Crystal, Space group, Functional, Volume [A^3/atom]
Sc5MnPd4, P4/mmm, HISS, 19
tetragonal AgCu₂PO₄, I-42m, PBEsol, 12